First-principles data

With RPBE//rev-vdW-DF2, we obtain for the reaction HF* → F* + H* on Si-terminated PtSi(011) (axes b < a < c) precovered with 5.7 F per nm² (1.58 nm² cell) (remark: the surface itself rearranges; the layer rearranges into a lower form than its reference; an adsorbed state may be short-lived; counts from the reactant's rearranged layer; the top may be too high, as its layer is in a higher form than the reactant's) a reverse barrier height, Eb,rev, from products at infinite separation on the surface of 1.61 eV.
With r2SCAN with semicore states, we obtain for a Zn atom (bonded to 4 O at 1.92 to 2.05 Å) in amorphous In-Ga-Zn oxide (In:Ga:Zn = 1:1:2) (defect-free, quenched sample 8) (remark: such values missed their lab check; a learned potential made the glass) a ⁶⁷Zn quadrupolar coupling constant C_Q of -24.8 MHz.
With rev-vdW-DF2, we obtain for the SiH4* → SiH3* + H* step on ruthenium(0001) carrying 3.1 preadsorbed N,N'-dimethylacetamidinate (Me-amd) ligands per nm² (1.59 nm² cell, Me-amd: N,N'-dimethylacetamidinate) a Si–H distance in the transition state, breaking bond of 2.02 Å, an absolute value of the transition-state imaginary frequency, frozen slab of 215 cm-1, a net adsorbate charge at the transition state from Bader analysis of 0.12 e and a ZPE correction to the forward barrier of -0.02 eV.
With DFT (r2SCAN), we obtain for a Ga atom (neighbours O at 1.80, 1.81, 1.91 and 2.08 Å; nearest metal Ga at 3.08 Å; 2.22 Å from the defect) at an O vacancy (charge +2; the missing O was bonded to 1 In, 1 Ga and 1 Zn; nearest metals Ga at 2.2 Å, In at 2.5 Å, Zn at 2.6 Å, In at 3.1 Å and Ga at 3.5 Å) in non-crystalline In–Ga–Zn oxide with [In]:[Ga]:[Zn] = 3:2:1 (remark: such values missed their lab check; a learned potential made the glass) a C_Q(⁷¹Ga) of 38.2 MHz and a quadrupolar asymmetry of 0.80.
Calculations on the third intermediate in the aqueous cleavage of the Si-N bond of SiF3-N(SiH3)2 (a cluster model of silicon nitride) by F⁻ (2 further explicit waters, etchant at 1 mol/L, associative path; at this point: adduct) with ωB97M-V/SMD//B3LYP-D4 yield a Si-N Wiberg bond order (bond to the leaving group) of 0.35, an intrinsic atomic orbital partial charge on the central silicon atom of 1.96 e, a leaving N atom charge (IAO) of -1.10 e and a Si-O Wiberg bond order (new bond) of 0.56.
Calculations on (Zn, Ge)-codoped w-GaN with Zn on 25% and Ge on 25% of cation sites (zero pressure, one Ga24Zn12Ge12N48 SQS) with r2SCAN+rVV10 yield a volume/cation of 22.73 Å^3, an axial ratio c/a of 1.629 and an internal parameter u averaged over the cell of 0.3757.
Calculations on a defect pair of substitutional carbon on the nitrogen site and substitutional carbon on the nitrogen site (C_{N}–C_{N}) in AlN (aluminium nitride) (charge -1, spin 1/2, about Cs symmetry, nucleus: Al with 3 N at 1.89 to 1.92 Å and 1 C at 1.92 Å, 1.92 Å from the atom with the most spin, mean of 2 alike) with DD-PBE0 on HSE06 geometries yield a ²⁷Al quadrupolar coupling constant of -6.25 MHz and an atomic spin population (Voronoi partitioning) of 0.023 electrons.
Calculations on a defect pair of substitutional boron on the carbon site and substitutional arsenic on the silicon site (B_{C}–As_{Si}) in 4H-carborundum (4H polytype, charge +1, spin 1/2, on the quasi-cubic site of C and the quasi-cubic site of Si, about C1 symmetry, nucleus: Si with 3 C at 1.88 to 1.89 Å and 1 B at 1.93 Å, 1.93 Å from the atom with the most spin) with PBEsol on HSE06 geometries (remark: probably depends on the cell's size) yield an atomic spin population (Voronoi partitioning) of 0.004 electrons.
Calculations on bromine in an interstitial position (Br_{i}) in WN (tungsten mononitride) [Pm-3m] (most stable site, Br takes a site of N and pushes that atom out, Br next to 3 W and 7 N, host N/W displaced off the lattice sites) with DFT (r2SCAN) yield a ħω_min of the three Br normal modes (frozen host) of 18 meV, a second-lowest of the three local vibrational mode energies of Br (host atoms fixed) of 25 meV and an energy of the highest of the three local vibrational modes of Br in a frozen host lattice of 42 meV.
With r2SCAN+rVV10, we obtain for parallel-stacked bilayer GaS in the AbbA BccB configuration (P = 1 GPa along the layer normal, ABC notation starting at the bottom, uppercase for anion sites) (remark: not checked against measurements) an E_VBM relative to the top-surface vacuum level, at k = Γ + 0.13(K − Γ) of -6.117 eV, a layer-projected weight of the valence band maximum (VBM) on layer 1 from the bottom of 49 %, a layer-projected weight of the valence band maximum (VBM) on layer 2 from the bottom of 51 %, an E_CBM at M w.r.t. the vacuum above the top surface of -3.828 eV, a share of the CBM partial charge density in layer 1 from the bottom of 49 % and a share of the CBM partial charge density in layer 2 from the bottom of 51 %.
Calculations on substitutional niobium on the calcium site (Nb_{Ca}) in fluorite calcium difluoride with DD-RSH-CAM yield a nearest-neighbour distance dNN of Nb (neighbour: F), charge +3 of 1.94 Å, a magnitude of the Nb displacement from its lattice site for defect charge +3 of 0.00 Å, a nearest-neighbour distance dNN of Nb (neighbour: F), charge +2 of 2.04 Å, a magnitude of the Nb displacement from its lattice site for defect charge +2 of 0.02 Å, a nearest-neighbour distance dNN of Nb (neighbour: F), charge +1 of 2.19 Å and a magnitude of the Nb displacement from its lattice site for defect charge +1 of 0.00 Å.
Calculations on the reaction P (adatom) + As (top layer) → P (top layer) + As (adatom) (incorporation of an adatom) on clean (110) surface of InAs (1.57 nm² surface cell) with HSE06-D3(BJ)//r2SCAN+rVV10 (remark: not checked against measurements) yield an E_inc (negative = favorable) of -0.04 eV.
With ωB97M-V/SMD//B3LYP-D4, we obtain for the first intermediate in the aqueous cleavage of the Si-N bond of Si(NH2)(OH)2-NHSiH3 (a cluster model of silicon nitride) by F⁻ with NH4⁺ (3 further explicit waters, etchant at 1 mol/L, its parts already together, associative path; at this point: adduct) a Si-N Wiberg bond order (bond to the leaving group) of 0.74, an intrinsic atomic orbital partial charge on the central silicon atom of 1.82 e, a leaving N atom charge (IAO) of -1.18 e and a Si-F Wiberg bond order (new bond) of 0.43.
Calculations on a defect pair of substitutional yttrium on the hafnium site and substitutional fluorine on the oxygen site (Y_{Hf}–F_{O}) in HfZrO4 (hafnium zirconate) [Pc] (polar orthorhombic, layer-by-layer Hf/Zr ordering on (001), defect charge +1, total spin 1/2, O site (nearest neighbors: 2 Hf + 1 Zr, avg. 2.11 Å), defect point group ≈ C1) with DD-PBE0 on HSE06 geometries (remark: a lower, rearranged state exists) yield a spin population summed over all F atoms of 0.00 electrons, a spin population summed over all Hf atoms of -0.01 electrons, a spin population summed over all O atoms of 1.04 electrons, a spin population summed over all Y atoms of 0.00 electrons and a spin population summed over all Zr atoms of -0.03 electrons.
Calculations on a defect pair of an oxygen vacancy and substitutional yttrium on the hafnium site (V_{O}–Y_{Hf}) in HfO2 (hafnium dioxide) [Pca2_1] (charge 0, spin 1/2, on the O site with 3 Hf at a mean 2.10 Å, about C1 symmetry, nucleus: Hf with 6 O at 2.02 to 2.22 Å, 3.57 Å from the atom with the most spin) with DD-PBE0 on HSE06 geometries (remark: hardly checked against measurements for such a metal; the electron may be partly the host's own; the orbital term is left out, and may be large; the isotropic part lacks core polarization) yield an A_iso(¹⁷⁷Hf) of 68.5 MHz and an axial part (A∥ − A_iso)/2 of the ¹⁷⁷Hf hyperfine tensor of 9.17 MHz.
With DFT (LDA), we obtain for N-doped Pca2₁ Hf0.5Zr0.5O2 with N substituting on 3.12% of the anion sublattice and compensating O vacancies on 1.56% of O sites ((111) film, -2% biaxial strain, Hf16Zr16O61N2 SQS cell, homogeneous polarization switching via the tetragonal phase) (remark: the same calculation in r2SCAN+rVV10 missed its lab check; the tetragonal structure is distorted; real films switch at far lower fields) an intrinsic coercive field from the maximum slope of the switching path, forward of 9.2 MV/cm and an intrinsic coercive field from max. dE/dP along the path, backward switching of 7.4 MV/cm.